Simulation summary

rev-vdW-DF2 gives a sheet of SnPtSe4 (space group C2/m) (1 layer) a directionally averaged hole effective mass (harmonic mean) of 0.422 m_e.
PBEsol gives the neutral platinum vacancy (V(Pt)) in PtBi2 (platinum dibismuthide) (space group I4/mmm) (27-atom simulation cell, Bi-rich chemical potentials) (remark: doubtful) a formation enthalpy of -0.06 eV.
PBE predicts that a (100)-oriented surface of TiMoSi2 (space group Pmn2_1) (slab thickness = 5.9 Å) has an average DOS within approximately ±0.2 eV of the Fermi level of 0.776 states/eV per atom.
r²SCAN+D4 gives a (100)-oriented surface of SrCu2Sb2 (space group P4/nmm) (slab thickness = 4.5 Å) (remark: doubtful: it includes the strain energy of another functional's geometry) a surface formation energy of 0.70 J/m2.